Computed values

| Crystal | Symmetry | Case | Theory | Remark | Result |
|---|---|---|---|---|---|
| bismuth zinc aluminum selenide BiZnAlSe4 | P4/nnc | - | r²SCAN+rVV10 | - | formation energy -0.67 eV/atom |
| magnesium tin phosphide MgSnP2 | P-4m2 | temperature: 300 | Boltzmann equation in r²SCAN | - | mean lattice thermal conductivity in r2SCAN at 300 K 28.2 W/(m K); lattice thermal conductivity in its worst direction at 300 K by the Boltzmann equation in r2SCAN 22.54 W/(m K); ratio of the best direction's lattice thermal conductivity to the worst's at 300 K by the Boltzmann equation in r2SCAN 1.38; mean width of the phonons, as a share of their frequency, at 300 K by the Boltzmann equation in r2SCAN 0.67 %; share of the lattice thermal conductivity that is tunnelling between modes at 300 K by the Boltzmann equation in r2SCAN 0.16 % |
| Ca6CBi2 | Fm-3m | temperature: 900, bands: hse06, carriers: electrons, doping: 19 | phonons at Γ and the response to a field (r²SCAN) | - | static permittivity, as AMSET was given it 24.5; polar phonon's effective energy 21 meV |
| LiLuF4 | P4/nbm | - | DFT-r2SCAN | without LO-TO splitting | highest zone-center phonon frequency 481 cm-1 |